crystal & system & functional & number of gauche bonds in the tails [per cell] & mean number of bonds to the surface [per molecule] & mean bond length from the molecule's C to the surface's Ta [Å] \\
\hline
clean tantalum (110) surface & ordered monolayer of the alkyne C14H26 (R-C≡CH → RCC* + ½ H2, R = dodecyl), 4.35 molecules per nm², 1 per cell & rev-vdW-DF2 & 0 & 6 & 2.24 \\